Calculated properties

[harmonic transition-state theory on optB88-vdW//rev-vdW-DF2] reaction Si3H8* → SiH3SiH2* + SiH3* on Si-terminated CoSi2(111) precovered with 3.4 (EtCp) per nm², 1.49 nm² surface supercell (remark: the same calculation in rev-vdW-DF2 missed its lab check on clean surfaces' barriers; the layer has a lower arrangement that the search missed; only an estimate, as no saddle converged): log10 of the forward rate coefficient in s⁻¹ at 200 °C = -18.1, log10 of the forward rate coefficient in s⁻¹ at 300 °C = -12.5, log10 of the forward rate coefficient in s⁻¹ at 400 °C = -8.6, common logarithm of the reaction probability per surface collision from the gas phase at 300 °C, layer blocking not included = -23.8
[ωB97M-V/SMD//B3LYP-D4] third transition state in the aqueous cleavage of the Hf-O bond of Hf(OSiH3)2(OH)-OSiH3 (a cluster model of a silicate of Hf) by H3PO4, 3 further explicit waters, etchant at 1 mol/L, a path on which the metal first binds the new group; at this point: Hf-O breaks: Hf–O(leaving group) Wiberg bond index = 0.12, q_IAO(central Hf) = 1.74 e, IAO charge on the leaving O = -0.88 e